When CdBe4Te5 (space group I-4m2) is calculated with DD-RSH-CAM with spin-orbit coupling, the theoretical bandgap is 2.45 eV.

When cubic SnBaO3 (space group Pm-3m, #221) is calculated with r2SCAN+rVV10, the theoretical density is 7.23 g/cc and the cohesive energy E_c is 5.41 eV/atom. In experiments on it, the density is 7.24 g/cm³ (cubic, 298 K).

When a (100)-oriented monoclinic Nb3Hf2Si4 surface (space group P21/c, #14) is calculated with RPA, on RPBE's structures, the CO adsorption energy (RPA) is -1.22 eV.

We ran DFT (r2SCAN) on a (111)-oriented monoclinic La4Sb3S surface (space group P2/c, #13) and found that its electron work function is 3.28 eV.

When Nb3Tc (space group P4/mmm) is calculated with DFT (r2SCAN), the modulus of rigidity is 69 GPa and the Young modulus is 187 GPa.

When monoclinic Pt5Ba7 (space group C2/m, #12) is calculated with r2SCAN+rVV10, the volume is 34.5 Å3/atom.

When hexagonal Nb2TmB6 (space group P6/mmm, #191) is calculated with DFT (r2SCAN), the formation enthalpy is -0.83 eV/atom.

We ran DFT (r2SCAN) on Ra4ZrRu3O12 (space group R-3m) and found that its theoretical bandgap is 0.41 eV.

We ran DFT (PBEsol) on Ti6CO2 (space group P-31m) and found that its magnetic moment is 0.00 μ_B/atom.

We ran a hydrogen-like model (on r2SCAN+rVV10's band mass) on the Hf self-interstitial in 1T-HfSe2 (space group P-3m1, #164) (remark: a hydrogen-like estimate) and found that its donor ionisation energy E_C − E_D calculated with HSE06 is 0.01 eV.

We ran r2SCAN+rVV10 on orthorhombic CrSeI (space group Pmmn, #59) and found that its crystal elongation from the Wulff construction is 1.68, its flatness of the Wulff polyhedron is 3.37, its Wulff area fraction of the main facet family is 60 %, its weighted surface energy of the Wulff shape is 0.27 J m-2, its ΔE_f (5 nm particle) is -0.660 eV/atom and its sphericity of the Wulff shape is 0.663.

We ran RPBE on a (112)-oriented tetragonal Nb5Si3 surface (space group I4/mcm, #140) (slab: large) and found that its hydrogen adsorption energy calculated with the RPBE functional is -1.02 eV.

When orthorhombic SnAg2Cs2Te4 (space group C222, #21) is calculated with r2SCAN+rVV10, the modulus of rigidity is 8 GPa and the Young modulus is 20 GPa.

When triclinic Ag7La8LiO16 (space group P-1, #2) is calculated with r2SCANh, the volume is 19.2 Å3/atom.

We ran PBE0 on orthorhombic Mo3Sc2O12 and found that its E_g (PBE0) is 5.91 eV.

We ran hybrid DFT (HSE06) on orthorhombic Mn2ErO5 (space group Pbam, #55) and found that its formation enthalpy is -2.50 eV/atom.

We ran DFT (r2SCAN) on a (111)-oriented cubic Cu2Ti4O surface (space group Fd-3m, #227) and found that its r2SCAN energy change on adsorption of H2 without dissociation is -0.61 eV.

We ran DFT (r2SCAN) on the (20-21) surface of Hf3SiC2 (space group P63/mmc) and found that its surface energy is 2.21 J m-2.

We ran DFT (r2SCAN) on tetragonal Zn9Cu2Th (space group I41/amd, #141) and found that its theoretical density is 8.74 g/cc, its energy relative to competing phases is -25 meV atom⁻¹, its cohesive energy E_c is 2.51 eV/atom and its Fermi-level density of states is 0.19 per eV per atom.

When Zn4TeSe3 (space group R3m) is calculated with G0W0 with spin-orbit coupling, the theoretical bandgap is 1.54 eV.

We ran DFT (r2SCAN) on orthorhombic Al6Tc (space group Cmcm, #63) and found that its rms Fermi velocity is 5.45 10⁵ m/s.

When orthorhombic TmLiSiO4 (space group Pnma, #62) is calculated with DFT (r2SCAN), the modulus of rigidity is 55 GPa and the Young modulus is 140 GPa.

When a (105)-oriented tetragonal Mn2BaGe2 surface (space group I4/mmm, #139) is calculated with DFT (r2SCAN), the surface energy is 0.86 J m-2.

We ran r2SCAN+rVV10 on a (10-11)-oriented hexagonal Al3LuC3 surface (space group P63/mmc, #194) (remark: may be polar) and found that its surface energy is 2.43 J m-2.